Calculated properties

Within PBEsol, InAlGa2Cu4Pd4Sc4 (No. 121) is found to have a density of states N(E) averaged over approximately E_F ± 0.4 eV of 0.500 states/eV per atom.
C14H10N4S4 (No. 12) (uniaxial strain ∥ [001]: -3.6%) was studied in LDA, where its density of states N(E) averaged over approximately E_F ± 0.4 eV equals 0.172 states/eV per atom.
PdMnP (No. 59) (spin-parallel state) was studied in HSE06, where its density of states N(E) averaged over approximately E_F ± 0.4 eV equals 0.274 states/eV per atom, its spin polarisation in the vicinity of the Fermi level equals 1.51 % and its largest local spin magnetic moment μ_spin equals 2.808 Bohr magnetons.
Pd2AuIn (P42/mmc) was studied in PBEsol, where its density of states N(E) averaged over approximately E_F ± 0.4 eV equals 0.345 states/eV per atom.
Within r2SCAN, Nb5BaO8 (No. 83) (biaxial ε_∥ = +0.75%, (001) plane) is found to have a density of states N(E) averaged over approximately E_F ± 0.4 eV of 0.168 states/eV per atom, a ΔE vs. the undeformed cell of 1.870 meV/atom and a mean in-plane stress σ_∥ (positive = tensile) of 2.941 GPa.
Within HSE06, Al8N4P2SbAs (No. 8) is found to have a density of states N(E) averaged over approximately E_F ± 0.4 eV of 0.139 states/eV per atom.
Within GFN1-xTB (tight binding), NbW3S3Se5 (P3m1) (+1% biaxial strain in the (0001) plane) (remark: doubtful: it relaxed to a cell whose proportions differ from the given one's by over 8%) is found to have a density of states N(E) averaged over approximately E_F ± 0.4 eV of 0.358 states/eV per atom, a ΔE vs. the undeformed cell of 2.177 meV/atom and a mean in-plane stress σ_∥ (positive = tensile) of 1.891 GPa.
Ga2Cu4AgLiS8 (No. 38) was studied in optPBE-vdW, where its density of states N(E) averaged over approximately E_F ± 0.4 eV equals 0.686 states/eV per atom.